Relaxed structures from a DFT study of the gas-phase abstraction RuCl4 + CH3 → RuCl3 + CH3Cl

They can include metastable forms and fragments. Learned potentials proposed many of the starting structures.

The products' complex (1 C, 4 Cl, 3 H and 1 Ru atoms, doublet), relaxed in ωB97X-D3(BJ):
9
pbc="F F F"
Ru 0.593 -1.195 1.064
Cl 1.029 -2.811 2.482
Cl 1.307 0.603 -0.445
Cl -0.539 -2.194 -0.535
Cl -0.693 0.172 2.21
C -0.221 1.267 -1.105
H 0.062 2.077 -1.787
H -0.808 1.631 -0.256
H -0.73 0.45 -1.627

The reactants' complex (1 C, 4 Cl, 3 H and 1 Ru atoms, doublet), relaxed in ωB97X-D3(BJ):
9
pbc="F F F"
Ru 0.522 -0.566 -0.158
Cl 1.9 1.081 -0.891
Cl -1.11 -2.049 0.376
Cl 0.647 -1.478 -2.114
Cl 1.814 -1.158 1.45
C -0.817 0.882 0.236
H -0.512 1.009 1.293
H -1.84 0.498 0.161
H -0.604 1.78 -0.352
